HSEsol predicts that CrZn [P4/nmm, No. 129] (↑↓↑↓ spin order) has a calculated energy band gap of 0.00 eV.

WC gives LiNbPt2 [P4/mmm] (+2% biaxial strain in the (001) plane) a calculated energy band gap of 0.00 eV.

r2SCAN meta-GGA gives H6Mg2Ru [Fm-3m, No. 225] (at 3 GPa) a calculated energy band gap of 3.55 eV.

HSE06 hybrid DFT predicts that Al4CuNiRh2 [Amm2, No. 38] (at 5 GPa) has a calculated energy band gap of 0.00 eV.

TPSSh gives Cl6Fr2GaK [Fm-3m, No. 225] a calculated energy band gap of 4.49 eV.

r2SCAN meta-GGA predicts that TiMo3Ge8 [Pm] has a calculated energy band gap of 0.00 eV.

DFT (PBEsol) gives Fe2Al3Sn [Fd-3m] a calculated energy band gap of 0.00 eV.

DFT-LDA predicts that Hf2S5Se3Ta2 [P3m1, No. 156] (at 1.5 GPa) has a calculated energy band gap of 0.00 eV.

HSE06 hybrid DFT gives Br6InPbSc [P312, No. 149] a calculated energy band gap of 3.34 eV.

r2SCAN+D3(BJ) gives HfTi2Te6 [P-31m] (+2.4% biaxial strain in the (0001) plane) a calculated energy band gap of 0.00 eV.

HSE12+SOC gives bismuth diselenide (BiSe2) [P-1, No. 2] a calculated energy band gap of 0.57 eV.

HSE06 hybrid DFT gives Al2NP [R3m, No. 160] (at 6 GPa) a calculated energy band gap of 0.33 eV.

r2SCAN meta-GGA predicts that Hf2OsIn [P4/mmm] has a calculated energy band gap of 0.00 eV.

DFT-LDA gives As2S2Se [R-3m, No. 166] (under biaxial strain of +1.5% in the (0001) plane) a calculated energy band gap of 0.53 eV. Experiment gives unstrained As2S2Se (amorphous) an optical gap of 2.1 eV.

PBEsol+DMFT gives FeIr4In3 [P4/mmm] (-1.2% biaxial strain in the (001) plane) a calculated energy band gap of 0.00 eV.

HSE06 hybrid DFT predicts that Pd4Ag2MgZn [P4/mmm] has a calculated energy band gap of 0.00 eV.

optPBE-vdW predicts that AlN3Ti4 MAX phase has a calculated energy band gap of 0.00 eV. When AlN3Ti4 (P63/mmc) is measured, the band gap is 0 eV (a metal, no gap).

r2SCAN meta-GGA gives Ag2CuFeO8P2 [P-4, No. 81] (uniaxial [001] strain of +1.5%) a calculated energy band gap of 0.00 eV.

HSE06 hybrid DFT predicts that SSn2Te [Amm2, No. 38] has a calculated energy band gap of 0.39 eV.

WC predicts that CaMgRb2Sb2 [P-4m2, No. 115] has a calculated energy band gap of 1.13 eV.

GW (G0W0 from HSE06) predicts that KIrSe2 [R-3m] (on the lattice of KIrS2) has a calculated energy band gap of 2.18 eV.

r2SCAN meta-GGA gives PZO (PbZrO3) [P4mm, No. 99] (at the lattice parameters of PbSnO3) (remark: doubtful) a calculated energy band gap of 2.64 eV.

r2SCAN+D3(BJ) predicts that H2HfS2 [C2/m, No. 12] has a calculated energy band gap of 1.59 eV.

r2SCAN meta-GGA gives B2Bi5Ga2In [R3m, No. 160] (under biaxial strain of +1.2% in the (0001) plane) a calculated energy band gap of 0.00 eV.